Calculated properties

Within rev-vdW-DF2, Ru(CH2CHCHCH2)(CO)3 adsorbed on Ru(0001) is found to have a d<sub>max</sub>(C-O) within the adsorbate of 1.25 angstrom and a d(Ru–O) in the adsorbate of 2.21 angstrom.